rev-vdW-DF2 gives the (110) facet of tetragonal AgCu in P4/nmm (slab thickness = 7.9 Å) (remark: doubtful: the k-mesh, or the interpolation on it, may be too coarse) a density of states within about 0.2 eV of the Fermi level of 0.349 states/eV per atom.
PBEsol gives the (10-10) surface of Ta5NbN6 in P-62m (13.5 Å film) a density of states within about 0.2 eV of the Fermi level of 0.372 states/eV per atom.
PBE gives the (010) facet of monoclinic Pt₂GeSi in P2₁/m (slab thickness = 5.5 Å) a density of states within about 0.2 eV of the Fermi level of 0.470 states/eV per atom.
PBEsol predicts that the (101̄0) facet of rhombohedral CdAl in R3̄m (slab thickness = 5.1 Å) (remark: doubtful) has a density of states within about 0.2 eV of the Fermi level of 0.273 states/eV per atom.
LDA predicts that a thin film exposing the (101̄0) face of Fe₂Ni (~10 Å thick ({211} of the parent cubic lattice), outermost Fe replaced by Al) has a density of states within about 0.2 eV of the Fermi level of 1.045 states/eV per atom, a spin polarisation near the Fermi level of -34.55 % and a largest spin moment on one atom of 2.151 μB.
LDA predicts that the (110) facet of B2 VMn (slab thickness = 6.1 Å) (remark: doubtful) has a density of states within about 0.2 eV of the Fermi level of 1.156 states/eV per atom.
rev-vdW-DF2 gives monoclinic HfTaSe₄ in P2/m a density of states within about 0.2 eV of the Fermi level of 0.362 states/eV per atom.
PBEsol gives the (010) facet of orthorhombic Fe₃CoPdNi in Amm2 (slab thickness = 7.1 Å) a density of states within about 0.2 eV of the Fermi level of 1.016 states/eV per atom, a spin polarisation near the Fermi level of -67.02 % and a largest spin moment on one atom of 2.975 μB.
LDA predicts that the (112̄0) facet of trigonal ScCoTeSe in P3m1 (slab thickness = 3.7 Å) has a density of states within about 0.2 eV of the Fermi level of 1.161 states/eV per atom.
PBE gives the (110) facet of tetragonal RhPtAl₂ in P4/mmm (slab thickness = 6.6 Å) a density of states within about 0.2 eV of the Fermi level of 0.329 states/eV per atom.
r²SCAN+D3(BJ) predicts that β-LiAl in Fd3̄m has a density of states within about 0.2 eV of the Fermi level of 0.132 states/eV per atom.
PBE gives the (101̄0) facet of hexagonal MoRuP in P6̄2m (slab thickness = 21.0 Å) a density of states within about 0.2 eV of the Fermi level of 0.933 states/eV per atom.
LDA gives a two-dimensional crystal of monoclinic HgPBr in Cm (thickness of 2 layers) a density of states within about 0.2 eV of the Fermi level of 0.160 states/eV per atom.
PBEsol gives the (110) surface of cubic Mn3Ga in Fm-3m (6.0 Å film) (remark: not the ground state; doubtful) a density of states within about 0.2 eV of the Fermi level of 1.080 states/eV per atom, a spin polarisation near the Fermi level of 8.73 % and a largest spin moment on one atom of 2.603 μB.
LDA predicts that the (001) facet of ε-FeSi-type NiSi (slab thickness = 9.0 Å) has a density of states within about 0.2 eV of the Fermi level of 0.340 states/eV per atom.
PBE predicts that the (101̄0) facet of trigonal AuAgSn₂ in P3̄m1 (slab thickness = 7.4 Å) has a density of states within about 0.2 eV of the Fermi level of 0.561 states/eV per atom.
PBEsol predicts that the (10-10) surface of CrFeSb2 in P-3m1 (13.6 Å film) has a density of states within about 0.2 eV of the Fermi level of 0.934 states/eV per atom, a spin polarisation near the Fermi level of 2.01 % and a largest spin moment on one atom of 2.887 μB.
r²SCAN predicts that the (110) surface of NiRu in P4/mmm (10.9 Å film) has a density of states within about 0.2 eV of the Fermi level of 1.395 states/eV per atom.
PBE gives the (101̄0) facet of trigonal TiCrAlC in P3̄m1 (slab thickness = 5.1 Å) (remark: doubtful) a density of states within about 0.2 eV of the Fermi level of 0.985 states/eV per atom.
r²SCAN+rVV10 gives the (101̄0) facet of hexagonal Laves phase HfCr₂ (slab thickness = 8.6 Å) a density of states within about 0.2 eV of the Fermi level of 1.037 states/eV per atom.
r²SCAN predicts that the (10-10) surface of α-Ta2C in P-3m1 (10.7 Å film) has a density of states within about 0.2 eV of the Fermi level of 0.560 states/eV per atom.
PBEsol predicts that the (111) facet of cubic IrSn₂ in Fm3̄m (slab thickness = 7.3 Å) has a density of states within about 0.2 eV of the Fermi level of 0.529 states/eV per atom.
PBE gives a thin film exposing the (0001) face of W₂Mo₅ (~13 Å thick ({111} of the parent cubic lattice), outermost Mo replaced by Re) a density of states within about 0.2 eV of the Fermi level of 0.646 states/eV per atom.
PBEsol gives a (100) film of HfTiGeSi3 (about 9 Å thick (on the ordered crystal's own axes), with Sn for the outermost Ge) a density of states within about 0.2 eV of the Fermi level of 0.550 states/eV per atom.
PBE predicts that orthorhombic AgInSn in Amm2 (remark: doubtful) has a density of states within about 0.2 eV of the Fermi level of 0.350 states/eV per atom.
PBE predicts that Pt2Mo-type VNi₂ has a density of states within about 0.2 eV of the Fermi level of 0.850 states/eV per atom and a mean Fermi velocity of 3.518 10⁵ m/s.
PBEsol predicts that orthorhombic IrCo₂ in Immm (remark: doubtful) has a density of states within about 0.2 eV of the Fermi level of 1.443 states/eV per atom and a mean Fermi velocity of 2.813 10⁵ m/s.
PBEsol predicts that a thin film exposing the (110) face of SrHg (thickness ≈ 8 Å, Lu substituted for the outermost Sr) (remark: doubtful) has a density of states within about 0.2 eV of the Fermi level of 0.914 states/eV per atom.
r²SCAN gives a (100) film of Ag2NiSn (about 9 Å thick (on the ordered crystal's own axes)) (remark: doubtful) a density of states within about 0.2 eV of the Fermi level of 0.540 states/eV per atom.
LDA predicts that the (100) surface of TiNiSi in P4/nmm (3.6 Å film) has a density of states within about 0.2 eV of the Fermi level of 1.250 states/eV per atom.
RPBE gives the (110) facet of tetragonal RuNiSi₂ in P4/mmm (slab thickness = 4.1 Å) a density of states within about 0.2 eV of the Fermi level of 0.430 states/eV per atom.
PBEsol predicts that the (001) facet of B20 MnSi (slab thickness = 6.7 Å) has a density of states within about 0.2 eV of the Fermi level of 0.599 states/eV per atom, a spin polarisation near the Fermi level of -36.43 % and a largest spin moment on one atom of 2.571 μB.